Calculated properties

monoclinic HfO2 (P2_1/c), S dopant on an O site complexed with an interstitial H atom, O site type: 3 × Hf at mean 2.08 Å, spin polarization 0 μB at q = +1 and 1 μB at q = 0 | HISS (remark: one charge is never the lowest (negative U); from an extrapolated curve; such values missed their lab check) | energy released on relaxing charge state 0 from the equilibrium geometry of charge state +1 to its own: 0.88 eV | SHR in charge state 0, from the geometry of charge state +1: 24
4H-SiC, Mg dopant on a Si site complexed with a Si vacancy, kk configuration on Si sites, total magnetic moment 0 μ_B for q = 0 and 1 μ_B for q = -1, metastable configuration for q = -1 | HSE (remark: the same atoms are lower as another defect; the spin is unsure; may be a broken-symmetry spin state; such values missed their lab check) | energy released on relaxing charge state 0 from the equilibrium geometry of charge state -1 to its own: 0.41 eV | SHR in charge state 0, from the geometry of charge state -1: 6.2 | effective phonon energy at charge 0, 0/-1 configuration coordinate: 58 meV | energy released on relaxing charge state -1 from the equilibrium geometry of charge state 0 to its own: 0.36 eV | SHR in charge state -1, from the geometry of charge state 0: 5.5 | effective phonon energy at charge -1, 0/-1 configuration coordinate: 56 meV
InGaZnO4 (P2/m), Hf dopant on an In site complexed with an interstitial F atom, cation-ordered model, 6-fold O-coordinated In site, mean neighbour distance 2.19 Å, spin moment 1 μB at charge +1 and 0 μB at charge 0, higher-energy local minimum at charge 0 | r²SCAN (remark: from an extrapolated curve; such values missed their lab check) | energy released on relaxing charge state +1 from the equilibrium geometry of charge state 0 to its own: 1.18 eV | SHR in charge state +1, from the geometry of charge state 0: 40
α-quartz SiO2, Ge dopant on a Si site complexed with an interstitial Na atom, overall spin moment 0 μB when the defect charge is +1, 1 μB when it is 0, metastable arrangement when it is 0 | HSE (remark: one charge is never the lowest (negative U); such values missed their lab check) | energy released on relaxing charge state +1 from the equilibrium geometry of charge state 0 to its own: 2.55 eV | SHR in charge state +1, from the geometry of charge state 0: 85 | effective phonon energy at charge +1, +1/0 configuration coordinate: 27 meV | effective phonon energy at charge 0, +1/0 configuration coordinate: 30 meV | free-to-bound emission linewidth at 0 K (hole capture in charge state 0): 0.72 eV